Simulation summary

Calculations on a Ga atom (bonded to 4 O; 2.67 Å from the defect) at interstitial H (charge +1; as a hydroxyl; nearest metals Ga at 2.5 Å, Zn at 2.6 Å, Ga at 2.7 Å, In at 2.7 Å and In at 2.8 Å) in amorphous In-Ga-Zn-O (In:Ga:Zn = 1:1:2) with r2SCAN meta-GGA (remark: such values missed their lab check; a learned potential made the glass; includes a lasting rearrangement of the glass) yield a ⁷¹Ga quadrupole coupling constant (C_Q) of 16.1 MHz and an EFG asymmetry parameter η of 0.76.
Calculations on In on the Nb site in NbB2 (#191) with r2SCAN meta-GGA yield an In Bader charge of 1.33 e, an In site moment, m(In) of 0 μ_B, a relaxation volume of 4.2 Å3, a d_min(In-B) of 2.49 angstrom and a d_min(In-Nb) of 3.10 angstrom.
Calculations on an interface-adjacent O vacancy for o-HfO2(100) on a-SiO2 (0.3 Å into the orthorhombic HfO2 from interface 2, total charge +1, reaction: H in the O vacancy → the vacancy + H on a nearby anion) with r2SCAN meta-GGA (remark: one path at one site in one model; only H's modes are counted; not checked against measurements) yield a ZPE(TS) − ZPE(initial state), H isotope of -0.075 eV, a zero-point energy correction to the forward activation energy, with deuterium of -0.053 eV, a ZPE(transition state) − ZPE(final state) for hydrogen of -0.161 eV, a zero-point shift of the backward barrier, ²H of -0.114 eV, a zero-point energy correction to the reaction energy, with hydrogen of 0.086 eV and a ZPE(final state) − ZPE(initial state), D isotope of 0.061 eV.
With r2SCAN+rVV10, we obtain for layered hexagonal (held flat) GaN with Mg on 8.33% of the cation sites and Si on 8.33% of the cation sites (clamped to the wurtzite phase's (0001) plane at +2% biaxial strain, one quasi-random Ga40Mg4Si4N48 cell) (remark: not checked against measurements) an energy above the wurtzite film of 444.6 meV per formula unit.
Calculations on Fe on the B site in BN (#216) (charge -1, spin 2, about D2d symmetry, nucleus: N with 4 B at 1.54 to 1.57 Å, 3.98 Å from the atom with the most spin, mean of 4 alike) with DD-PBE0 on HSE06 geometries yield an isotropic part of the nitrogen-14 hyperfine tensor of 1.04 MHz, a dipolar hyperfine coupling T of ¹⁴N (A∥ = A_iso + 2T) of 0.18 MHz, a ¹⁴N nuclear quadrupole coupling constant of -0.47 MHz and a net spin within the atom's Voronoi cell of 0.008 electrons.
Calculations on a Cl atom (bonded to Hf; Cl-Hf 2.31 Å; one of 2 alike) of intact adsorbed HfCl4 on clean, symmetrically dimerized (2×1) diamond(100) surface (coverage 0.99 × 10¹⁴ cm⁻²) with r2SCAN ΔSCF on r2SCAN+rVV10 geometries (remark: not checked against measurements; a lower magnetic state wasn't used) yield an E_B(Cl 2p3/2) − E_B(Cl 2p3/2, Cl bonded to Hf in HfCl4 gas) of -1.44 eV, an initial-state term of ΔE_B(Cl 2p3/2) relative to Cl attached to Hf in HfCl4 gas of -0.03 eV and a core-hole screening part of the Cl 2p3/2 CLS relative to Cl bonded to Hf in an isolated HfCl4 molecule of -1.41 eV.
With r2SCAN meta-GGA, we obtain for the (311) surface of CeO2 (Fm-3m) (fluorite-type structure, 16.4 Å slab, relaxed in the 1×1 cell, cut between atomic planes 0.82 Å apart, with O outermost on both sides, for the outermost O atom) (remark: the clean faces are a reconstruction, which may need heat to form) an outward displacement from the ideal bulk position of 0.64 angstrom, a lateral displacement relative to the bulk-terminated position of 2.89 angstrom, a net Bader charge of -1.12 e and a d_min(O-Ce) of 2.121 angstrom.
Calculations on the C–vacancy pair in Ge (exp. lattice, q = -3, C3v) with RPBE yield an average distance between the defect C and its 3 neighbouring Ge atoms in a supercell of 64 lattice sites sampled at a single k-point of 1.984 angstrom.
Calculations on a C atom (bonded to 3 H and N; one of 6 alike) of intact adsorbed ZrCp(NMe2)3 on Cu(111) (clean surface) (coverage 0.67 × 10¹⁴ cm⁻²) with r2SCAN on r2SCAN+rVV10 geometries yield a C Bader charge (ground state) of 0.32 e, an atoms-in-molecules (AIM) charge on C with the core vacancy present and its charge counted of -0.79 e and an increase in the adsorbate's Bader electron population with the core hole (an overestimate of the charge transfer) of 0.49.
With r2SCAN meta-GGA, we obtain for vacancy-compensated Ho-doped Pca2₁ HfO2, Ho on 18.8% of cation sites and vacancies on 4.69% of O sites (at zero stress, single quasirandom Hf26Ho6O61 supercell without domain walls, tensor axes: 1 long axis, 3 along P (P = 0 in fluorite)) (remark: not checked against measurements; the polar phase is strongly distorted) a piezoelectric coefficient e33 of -0.13 C/m2, a piezoelectric coefficient e31 of 0.21 C/m2, a piezoelectric coefficient e32 of -0.19 C/m2, a piezoelectric coefficient e15 of 0.23 C/m2 and a piezoelectric coefficient e24 of 0.66 C/m2.
With r2SCAN+rVV10, we obtain for O3 adsorbed on the α-quartz SiO2(0001) surface bearing 9.7 F atoms per nm² (intact molecule, surface coverage 0.70 nm^-2) a min. nonbonded d(O···Si), O in adsorbate, Si in surface of 3.13 angstrom and a maximum change in O–O bond length upon adsorption of -0.004 angstrom.
Calculations on C-doped GaP (F-43m, 6.25% of Ga sites substituted, 1.5×10²¹ cm⁻³) (periodic charge-neutral doping, pristine r2SCAN lattice constants, SOC not included) with TASK on r2SCAN geometries (remark: not checked against measurements) yield a change in energy on doping of the lowest component of the split majority-spin conduction band edge of -0.807 eV, a spectral weight of the lowest sublevel of the split conduction band edge (majority spin) of 11 %, a shift of the second-lowest majority-spin component of the split CBM relative to the undoped CBM of -0.140 eV, a spectral weight of the second-lowest level into which the conduction band edge splits, majority spin of 66 %, a ΔE on doping of the third-lowest level into which the CB edge splits, majority spin of 0.947 eV and a share of spectral weight in the third-lowest sublevel of the split CBM, majority spin of 10 %.
With rev-vdW-DF2, we obtain for SiH2Cl adsorbed on Si-terminated TaSi2(10-12) precovered with 7.9 CH3O per nm² (1.53 nm² cell) (remark: the surface itself rearranges; the layer rearranges into a lower form than its reference; the layer has a lower arrangement that the search missed; the search may have missed a lower arrangement of the layer; may include a further rebuilding of the surface) a shortest Si-Si bond length at the adsorbate/surface interface of 2.31 angstrom, a d_min(Si–Ta), adsorbate Si to surface Ta of 2.78 angstrom, a d_min(H–Ta), adsorbate H to surface Ta of 1.96 angstrom, a longest Si-H bond length in the adsorbate of 1.59 angstrom and a Si-Cl bond length of the adsorbed species of 2.15 angstrom.
With r2SCAN meta-GGA, we obtain for Sr on the Zr site in m-ZrO2 (total spin moment of 1 μB in the -1 charge state and 0 μB in the -2 charge state) (remark: one charge is never the lowest (negative U); this method missed its lab check) a charge-state transition level (-/2-) referenced to the VBM of 0.43 eV and a charge-state transition level (-/2-) under the CBM of 3.72 eV.
With HSE06 hybrid DFT, we obtain for S on N's site next to a vacancy of Al in wurtzite AlN (P63mc) (charge 0, spin 1, about Cs symmetry, nucleus: Al with 4 N at 1.88 to 1.89 Å, 1.88 Å from the atom with the most spin, mean of 2 alike) a ²⁷Al C_Q of 3.02 MHz, an EFG asymmetry parameter η of 0.66, a net spin within the atom's Voronoi cell of -0.001 electrons, a s-orbital spin population in the atom's PAW sphere of -0.003 electrons, a PAW-sphere p spin population of the atom of -0.005 electrons and an atomic d spin population ρ_d (PAW sphere) of 0.004 electrons.
Calculations on the gas-phase formation of Nb(CH3CH2O)F4 and HF from NbF5 and CH3CH2OH by protonolysis with transition-state theory with Eckart tunneling on ωB97M-V//ωB97X-D3(BJ) (remark: this method missed its lab check on rates; overstated, as the saddle lies below the reactants) yield a base-10 logarithm of the high-pressure-limit probability of reaction per collision at 100 °C of -4.5, a base-10 logarithm of the high-pressure-limit probability of reaction per collision at 200 °C of -4.7, a base-10 logarithm of the high-pressure-limit probability of reaction per collision at 300 °C of -4.8 and a base-10 logarithm of the high-pressure-limit probability of reaction per collision at 400 °C of -4.9.
Calculations on an O atom (neighbours Zn at 1.87 Å (which has 4 O), Ga at 1.90 Å (3 O), In at 2.04 Å (5 O); 3.27 Å from the defect) at an O vacancy (charge 0; the missing O was bonded to 2 Ga and 1 Zn; nearest metals Zn at 1.6 Å, Ga at 1.7 Å, Ga at 2.3 Å, Ga at 2.8 Å and Zn at 3.7 Å) in amorphous In-Ga-Zn-O (In:Ga:Zn = 1:2:1) with r2SCAN meta-GGA (remark: such values missed their lab check; a learned potential made the glass) yield a nuclear quadrupole coupling constant C_Q of ¹⁷O of 6.11 MHz and an EFG asymmetry parameter η of 0.42.
With LAK on r2SCAN geometries, we obtain for an O atom (bonded to 2 Ga and 1 Zn at 1.82 to 1.94 Å) in amorphous gallium zinc oxide with an atomic Ga:Zn ratio of 1:1 (defect-free quenched configuration #8) (remark: such values missed their lab check; a learned potential made the glass) a nuclear quadrupole coupling constant C_Q of ¹⁷O of 5.20 MHz.
Calculations on the reaction SiCl4* → SiCl3* + Cl* on Si-terminated tetragonal MoSi2(112) precovered with 8.1 Cl per nm² (1.24 nm² cell) with harmonic transition-state theory on rev-vdW-DF2 (remark: this method missed its lab check on clean surfaces' barriers; the surface itself rearranges; the layer has a lower arrangement that the search missed; the saddle has no imaginary mode on a rigid slab; the layer rearranges into a higher form than its reference, and a lower one may exist; may include a further rebuilding of the surface; the saddle is mainly another motion than the bond's breaking; may be too fast, as any rise to the separated fragments isn't counted) yield a log10 of the forward rate coefficient in s⁻¹ at 200 °C of -14.3, a log10 of the forward rate coefficient in s⁻¹ at 300 °C of -9.7 and a log10 of the forward rate coefficient in s⁻¹ at 400 °C of -6.5.
Calculations on gaseous MgCp2(OH2) (name: aquabis(cyclopentadienyl)magnesium) with ωB97X-D3(BJ) yield a shortest centre–ligand Mg–C bond distance of 2.365 angstrom, a longest center-to-ligand Mg–C distance of 2.468 angstrom, a Mg–O distance of 2.140 angstrom, an angle subtended at Mg by the centres of the cyclopentadienyl rings of 149 degrees, a ∠(Cp–Mg–O)_min of 105 degrees and a largest Cp(centroid)–Mg–O angle of 106 degrees.
Calculations on N on O's site near the interface of amorphous HfO2 on amorphous InGaZn4O7 (0.7 Å into the amorphous HfO2 from interface 2, at a site bonded to 3 Hf) with HISS (remark: one site in one model; a metastable level in HSE06; includes a wider rearrangement of the stack; not converged with the cell's size; its depth differs with its charge; the same calculation in HSE06 missed its lab check) yield a defect level (+3/+2) above E_V of a-InGaZn4O7 of 2.51 eV.
With r2SCAN+rVV10, we obtain for an isolated slab with 6 metal-atom layers built from bulk ferroelectric Pca21 ZrO2 in the (001) orientation (P ∥ c, 1×2 lateral cell, 2 OH⁻ on the positive end and 2 H⁺ on the negative end, 1 Zr replaced by Ce per 53 Å² cell, dopants in the central layers) (remark: not checked against measurements) a mean CN_eff(Ce) of 7.5, a mean Ce bond distance of 2.318 angstrom, an average q_Bader(Ce) of 2.41 e and a mean bond-vector change far from the dopant atoms of 0.08 angstrom.
Calculations on the complex formed by Al on the Zn site and In on the Zn site in ZnSe (charge 0, atom: Se with 2 Zn at 2.42 Å, 1 Al at 2.45 Å and 1 In at 2.83 Å, 2.4 Å from the defect) with r2SCAN ΔSCF (remark: such values missed their lab check, which had only other elements) yield a Se 3d core-level binding energy shift from the defect-free crystal of -0.52 eV, a Se 3d BE shift due to initial-state effects, relative to the perfect lattice of -0.39 eV and a ΔE_B(Se 3d) due to final-state effects (vs. the pristine host) of -0.13 eV.
Calculations on the complex formed by S on the O site and Sc on the Hf site in monoclinic HfO2 (charge 0, spin 1/2, on the O site with 3 Hf at a mean 2.08 Å, about C1 symmetry, nucleus: O with 2 Hf at 2.04 to 2.07 Å and 1 Sc at 2.25 Å, 2.35 Å from the atom with the most spin) with PBEsol on HSE06 geometries (remark: this charge is never the stable one) yield an isotropic part of the ¹⁷O hyperfine tensor of -38.4 MHz, a uniaxial hyperfine constant b of the oxygen-17 nucleus (A∥ = a + 2b) of -40.6 MHz, a ¹⁷O quadrupole coupling constant of -3.22 MHz and a net spin within the atom's Voronoi cell of 0.258 electrons.